[r²SCAN+rVV10] amorphous SiO2 with 4.1 OH per nm², reaction [C2H2N3]* + HfCl4 → Cl* + [C2H2N3]HfCl3 at a full inhibitor layer of 1,2,4-triazole (bound by triazole + OH* → C2H2N3* + H2O; 3.4 per nm²), less one molecule per cell,, 1.45 nm² cell (remark: not checked against measurements; one patch of a glass that a learned potential made; the slab has a lower form): ΔETS (vs. separated reactants) = -0.05 eV, reaction barrier from the adsorbed state = 1.64 eV, reaction energy from the separated reactants to the adsorbed products = -1.30 eV, ΔEr for non-interacting reactants going to non-interacting products = 0.23 eV
[optB88-vdW//r²SCAN+rVV10] pristine Ru(0001), reaction [C4H7O]* + Ru(dmbd)(CO)3 → [C4H7O]Ru(dmbd)(CO)2* + CO (Ru(dmbd)(CO)3 = tricarbonyl(2,3-dimethylbutadiene)ruthenium) at a full inhibitor layer of butanal (bound by butanal → C4H7O* + ½ H2; 3.8 per nm²), less one molecule per cell,, 1.57 nm² cell (remark: not checked against measurements; a spectator ligand has slipped on or left its metal): ΔETS (vs. separated reactants) = 0.07 eV, reaction barrier from the adsorbed state = 0.77 eV, reaction energy from the separated reactants to the adsorbed products = -0.18 eV